DFT results

## MnBN₂ (space group P3̄m1, trigonal), at 8 GPa
rev-vdW-DF2 results
calculated band gap: 0.00 eV

## Ga4P2AsSb (space group R3m)
DFT (PBE) results
shear modulus (Hill average): 37.03 GPa
Young's modulus (Hill average): 92.36 GPa
elastic constant C11: 113.0 GPa
elastic constant C12: 39.98 GPa
elastic constant C13: 28.23 GPa
elastic constant C33: 129.0 GPa